According to r2SCAN, the (11-20) face of Nb2Ta2CN3 [P-3m1, no. 164] (4.6 Å slab) has an electron work function of 4.08 eV. According to PBEsol, the (100) surface of CoPtPdNi [I-4m2] (3.8 Å film) has an electron work function of 5.16 eV.